Calculated properties

Q: What does SevenNet-l3i5 (machine-learned potential) give for Ta5Sb (space group Cmmm, no. 65) (remark: doubtful: it relaxed to a cell whose proportions differ from the given one's by over 8%)?
A: The average volume per atom is 19 Å^3/atom.

Q: What does DFT-HSE06 give for Y3Tl (space group Pm-3m) (-0.75% biaxial strain in the (111) plane)?
A: The calculated band-gap energy is 0.0 eV.

Q: What does MACE-MPA-0 (machine-learned potential) give for MnNiGe (space group P63/mmc, no. 194)?
A: The heat of formation is -0.3 eV/atom.

Q: What does r²SCAN+D3(BJ) give for Bi8Te3 (space group R-3m) (-3% uniaxial strain along [0001])?
A: The ΔE vs. the undeformed cell is 2.727 meV/atom and the σ (uniaxial, tension positive) is -0.856 GPa.

Q: What does PET-OMat-S (machine-learned potential) give for HfIr6Ge6 (space group P6/mmm, no. 191)?
A: The average volume per atom is 16 Å^3/atom.

Q: What does DFT-PBEsol give for La2Fe2O3S2 (space group I4/mmm, no. 139) (ferromagnetic)?
A: The average volume per atom is 15 Å^3/atom.

Task: estimate the DFT-PBEsol result for RuCuAl4 (space group C2/m, no. 12).
Answer: heat of formation -0.4 eV/atom

Q: What does DFT-PBEsol give for Fe7Ge (space group I4/mmm, no. 139)?
A: The average volume per atom is 11 Å^3/atom.

Task: estimate the DFT-r2SCAN result for Pt2NiAl3 (space group Ibam).
Answer: density of states within about 0.4 eV of the Fermi energy 0.482 states/eV per atom and relative energy vs. P-4m2 ordering 11.12 meV/atom

Q: What does DFT-HSE06 give for PtZn7 (space group Fm-3m, no. 225)?
A: The density of states within about 0.2 eV of the Fermi energy is 0.182 states/eV per atom.

Task: estimate the DFT-PBEsol result for SnC (space group P63mc) (+0.8% uniaxial strain along [11-20]).
Answer: directionally averaged hole effective mass (harmonic mean) 0.221 mₑ, ΔE vs. the undeformed cell 0.649 meV/atom and σ (uniaxial, tension positive) 1.841 GPa

Task: estimate the SevenNet-l3i5 (machine-learned potential) result for GaAl3P2As2 (space group Cmm2).
Answer: relative energy vs. Amm2 ordering 0.932 meV/atom